Q: What does optB86b-vdW give for Sr on the Ta site (SrTa) in M-type YTaO₄ (1 in 4)?
A: The total spin magnetic moment of the cell is 3 μB and the maximum site-projected spin moment is 0.456 μB.

Q: What does DFT-PBEsol give for Be on the In site (BeIn) in hexagonal InGaO₃ (1 in 6)?
A: The total spin magnetic moment of the cell is 1 μB and the maximum site-projected spin moment is 0.183 μB.

Q: What does DFT (r2SCAN) give for a neutral Br vacancy (3-fold site) in SrClBr [Pm] (24-atom cell)?
A: The total spin magnetic moment of the cell is 0.999 μB and the maximum site-projected spin moment is 0.043 μB.

Q: What does PBEsol+SOC give for a neutral Br-on-S antisite in Cs2NbSBr5 [I4mm] (36-atom cell)?
A: The total spin magnetic moment of the cell is 0.966 μB, the maximum site-projected spin moment is 0.638 μB and the largest single-atom μ_orb (magnitude) is 0.245 μB.

Q: What does DFT (r2SCAN) give for Pd on the Rh site (PdRh) in Sr₃ScRhO₆ [R3̄c] (1 in 4)?
A: The total spin magnetic moment of the cell is 1 μB and the maximum site-projected spin moment is 0.598 μB.

Q: What does optPBE-vdW give for C substituting for N (site 1 of 4) in GaAl6N7 [Imm2] (14.3% C) (remark: doubtful)?
A: The total spin magnetic moment of the cell is 0.247 μB and the maximum site-projected spin moment is 0.064 μB.

Task: estimate the DFT (r2SCAN) result for a neutral native Rb interstitial (Rbᵢ) in Rb₂UO₄ [I4/mmm] (35-atom cell).
Answer: total spin magnetic moment of the cell 1.001 μB and maximum site-projected spin moment 0.239 μB

Task: estimate the N12 result for Ti on the Pu site (TiPu) in PuCl₃ [P6₃/m] (1 in 6).
Answer: total spin magnetic moment of the cell 26 μB and maximum site-projected spin moment 5.100 μB

Task: estimate the r2SCAN+D3(BJ) result for a neutral Cs-site vacancy (VCs) in CsCdCl₂Br [P4/mmm] (40-atom cell) (remark: doubtful: the moment doesn't fit the electron count, so bands are partly filled on this k-mesh).
Answer: total spin magnetic moment of the cell 0.895 μB and maximum site-projected spin moment 0.050 μB

Q: What does WC give for Ga on the Si site (GaSi) (next to 3 Co and 6 Nb) in Nb₃Co₃GeSi₂ [P6̄] (25% Ga)?
A: The total spin magnetic moment of the cell is 2.3 μB and the maximum site-projected spin moment is 0.373 μB.

Q: What does SCAN give for Re substituting for Si (site 2 of 2) in coesite (SiO2) [C2/c] (1 in 8)?
A: The total spin magnetic moment of the cell is 1 μB and the maximum site-projected spin moment is 0.807 μB.

Q: What does LAK give for N substituting for O (4-fold site) in NaC2O2 [P21/c] (12.5% N)?
A: The total spin magnetic moment of the cell is 1 μB and the maximum site-projected spin moment is 0.449 μB.

Task: estimate the DFT (r2SCAN) result for a neutral In antisite on the Co site (InCo) in InCoTiS₃ [P2₁/m] (36-atom cell).
Answer: total spin magnetic moment of the cell 7.99 μB and maximum site-projected spin moment 1.799 μB

Task: estimate the DFT (r2SCAN) result for P on the S site (PS) (site 4 of 4) in RbIn₅S₈ [C2/m] (1 in 16).
Answer: total spin magnetic moment of the cell 1 μB and maximum site-projected spin moment 0.416 μB

Q: What does DFT-PBEsol give for Rh on the Zn site (RhZn) in stannite-type Cu₂ZnSnS₄ (1 in 4) (remark: doubtful)?
A: The total spin magnetic moment of the cell is 0.099 μB and the maximum site-projected spin moment is 0.035 μB.

Task: estimate the LDA+U result for a neutral Ba-on-Sr antisite in BaSr2CrF8 [P-1] (36-atom cell).
Answer: total spin magnetic moment of the cell 12 μB and maximum site-projected spin moment 3.779 μB

Q: What does DFT (r2SCAN) give for Rh substituting for Zr in ZrS3 [P21/m] (1 in 8)?
A: The total spin magnetic moment of the cell is 1 μB and the maximum site-projected spin moment is 0.190 μB.

Task: estimate the PBEsol+SOC result for Na₆Np₂O₇N [P1] (far pair) (remark: doubtful: the moment doesn't fit the electron count, so bands are partly filled on this k-mesh).
Answer: total spin magnetic moment of the cell 4.575 μB, maximum site-projected spin moment 1.548 μB and largest single-atom μ_orb (magnitude) 1.443 μB

Q: What does DFT (r2SCAN) give for a neutral Ta vacancy in InTaO4 [Cmmm] (24-atom cell)?
A: The total spin magnetic moment of the cell is 5 μB and the maximum site-projected spin moment is 0.851 μB.

Task: estimate the r2SCAN+D3(BJ)-ATM result for Si on the As site (SiAs) (site 1 of 2) in Ga₅N₂As₂Sb [R3m] (1 in 8) (remark: doubtful).
Answer: total spin magnetic moment of the cell 0.360 μB and maximum site-projected spin moment 0.027 μB

Q: What does DFT-PBEsol give for Si on the Al site (SiAl) (site 4 of 4) in Ga₄Al₄P₇As [R3m] (1 in 12) (remark: doubtful)?
A: The total spin magnetic moment of the cell is 0.263 μB and the maximum site-projected spin moment is 0.027 μB.

Q: What does r2SCAN+rVV10 give for Na substituting for Si in Ni2SiO4 [Fd-3m] (1 in 8)?
A: The total spin magnetic moment of the cell is 29 μB and the maximum site-projected spin moment is 1.679 μB.

Q: What does DFT (r2SCAN) give for vanadium on the Fe site in L12 FePd₃ [Pm3̄m] (1 in 8) (remark: doubtful)?
A: The total spin magnetic moment of the cell is 33.28 μB.

Q: What does AM05 give for a neutral interstitial F atom (Fᵢ) in RbGeSbBr₆ [P312] (27-atom cell) (remark: doubtful: the moment doesn't fit the electron count, so bands are partly filled on this k-mesh)?
A: The total spin magnetic moment of the cell is 0.604 μB and the maximum site-projected spin moment is 0.038 μB.